* orthorhombic In3Ir2Zr2Y (Amm2): r2SCAN C_abs/V of a small sphere in water (400–700 nm) 14 μm²/μm³, C_abs/V of a small sphere in water (700–1350 nm) 4.3 μm²/μm³
* GdSi2 (P6/mmm): r2SCAN C_abs/V of a small sphere in water (400–700 nm) 14 μm²/μm³, C_abs/V of a small sphere in water (700–1350 nm) 3.8 μm²/μm³
* orthorhombic YLaTe3 (Cmcm): HSE06 theoretical VBM–CBM gap 0.57 eV
* rhombohedral Al2ZnAu4Mg (R-3m): r2SCAN V/N 16.2 Å³/atom